First-principles data

inward diffusion of B at the Nb(110) surface, 1.6 B atoms/nm², from its most stable site on the surface to that up to 2.15 Å deep
functional: RPBE + harmonic transition-state theory on rescaled rev-vdW-DF2 geometries and vibrations
remark: not checked against measurements
log₁₀(k/s⁻¹) at 200 °C: 5.7
log₁₀(k/s⁻¹) at 300 °C: 6.9
log₁₀(k/s⁻¹) at 400 °C: 7.8

out-diffusion of carbon at the Al-terminated (001) surface of θ-CuAl₂, 1.4 C atoms/nm², from the lowest-energy site at a depth of 2.15–5 Å to the lowest-energy site within 2.15 Å below the surface
functional: RPBE + harmonic transition-state theory on rescaled rev-vdW-DF2 geometries and vibrations
remark: not checked against measurements
log₁₀(k/s⁻¹) at 200 °C: 7.4
log₁₀(k/s⁻¹) at 300 °C: 8.4
log₁₀(k/s⁻¹) at 400 °C: 9.1